Crystal; Case; Functional; Remark; Range of the initial-state O 1s shifts over the like atoms (highest less lowest) [eV]
bare NiSi (010) substrate (Pnma axes, b < a, c); "O atom (bonded to C; one of 2 alike) of intact adsorbed CoCp(CO)2, adsorbed at an areal density of 0.89/nm²"; r²SCAN on r²SCAN+rVV10 geometries; "the thin slab distorts; the surface is metastable, as it has a lower form; partly dissociated, with a bond stretched by over 18%"; 0.14